AlGa3N4 (Pm) by DFT (PBEsol) → mean electronic relative permittivity 5.506, long-wavelength refractive index (mean over directions) 2.346